formula	system	theory	remark	pseudocubic lattice parameter, shortest axis [Å]	second-longest pseudocubic lattice parameter [Å]	longest cell edge in the pseudocubic setting [Å]
antipolar o-Hf0.5Zr0.5O2 (Pbca) doped with 6.25 cat.% Al and with F on 3.12% of the anion sites	relaxed lattice parameters and positions (zero stress), one Hf15Zr15Al2O62F2 SQS, no configurational averaging	r2SCAN+rVV10	not checked against measurements	5.001	5.058	5.205
vacancy-compensated Y-doped HfO2 in the antipolar Pbca structure, 12.5% Y on cation sites, 3.12% V_O on O sites	Hf28Y4O62 SQS supercell, one configuration, matched to the polar phase's (111) plane at 0% biaxial strain, own lowest-energy orientation	r2SCAN	not checked against measurements	5.057	5.129	5.236
vacancy-compensated Sr-doped Hf0.5Zr0.5O2 in the antipolar Pbca structure, 3.12% Sr on cation sites, 1.56% V_O on O sites	Zr16Hf15SrO63 SQS supercell, one configuration, matched to the polar phase's (001) plane at +3% biaxial strain, own lowest-energy orientation	LDA	not checked against measurements	4.857	5.153	5.364
vacancy-compensated Er-doped HfO2 in the antipolar Pbca structure, 6.25% Er on cation sites, 1.56% V_O on O sites	Hf30Er2O63 SQS supercell, one configuration, matched to the polar phase's (111) plane at 0% biaxial strain, own lowest-energy orientation	r2SCAN+rVV10	not checked against measurements	5.036	5.068	5.226
HfO2:Sn (Pca2₁, Sn on 6.25% of cation sites)	Hf30Sn2O64 SQS supercell, one configuration, matched to the polar phase's (001) plane at +2% biaxial strain, own lowest-energy orientation	r2SCAN	not checked against measurements	4.982	5.128	5.360
Sc:HfO2 in the non-polar Pbcn phase, with Sc on 6.25% of cation sites and compensating V_O on 1.56% of O sites	Hf30Sc2O63 SQS supercell, one configuration, matched to the polar phase's (001) plane at 0% biaxial strain, own lowest-energy orientation	r2SCAN+rVV10	not checked against measurements	5.019	5.224	5.575
P42/nmc ZrO2 containing 3.12 cation% Mg, compensating O vacancies on 1.56% and further uncompensated O vacancies on 3.12% of the O sites	relaxed lattice parameters and positions (zero stress), one Zr31MgO61 SQS, no configurational averaging	r2SCAN	not checked against measurements	5.085	5.085	5.200
tetragonal (P42/nmc) phase of Hf0.5Zr0.5O2 doped with Ho on 12.5% of cation sites, with 3.12% of the O sites vacant for charge compensation	relaxed lattice parameters and positions (zero stress), one Hf14Zr14Ho4O62 SQS, no configurational averaging	PBEsol	not checked against measurements	5.100	5.102	5.138
antipolar orthorhombic (Pbca) ZrO2 with La on 6.25% of the cation sites and compensating vacancies on 1.56% of the O sites	clamped to the polar phase's (111) plane at +2% biaxial strain, in its own lowest orientation, one quasi-random Zr30La2O63 cell	LDA	not checked against measurements	5.062	5.106	5.271
tetragonal (P42/nmc) HfO2 with N on 3.12% of the anion sites and H on 3.12% of the anion sites	stress-free, Hf32O60N2H2 cell	HSE06	not checked against measurements; the tetragonal cell is distorted, and is tetragonal only on average	5.065	5.077	5.198